Compound; Space group; System; Method; Remark; net spin moment [μB per atom]
monoclinic CoZr₂S₄ (010); Cm, #8; 3.6-Å-thick slab; r2SCAN; -; 0.14
tetragonal NiK₂O₂ (110); I4/mmm, #139; 8.3-Å-thick slab; PBEsol; -; 0.40
orthorhombic IrY₃O₇; C222₁, #20; -; PBEsol; not the ground state; 0.17
CuO2Br; R-3m; -; PBEsol; -; 0.11
DyMoB4; Pbam; -; PBEsol; -; 0.82
tetragonal Ga₂Co₃Fe (101); P4/mmm, #123; 10.8-Å-thick slab; PBEsol; -; 0.82
Fe2Si; P-3m1; (11-20) surface, 5.8 Å film; PBEsol; -; 1.06
rhombohedral NiCoV₂Si₂; R3̄m, #166; -; r2SCAN; -; 0.38